DFT results

When Pt3Pd4Ge4 (P3m1) is calculated with PET-OMat-S (machine-learned potential) (remark: without LO-TO splitting), the highest zone-center phonon frequency is 230 cm⁻¹.

We ran PET-OMAD-S (machine-learned potential) on monoclinic Nb₂Cs₃S₁₁ (C2/c) (remark: without LO-TO splitting) and found that its highest zone-center phonon frequency is 513 cm⁻¹.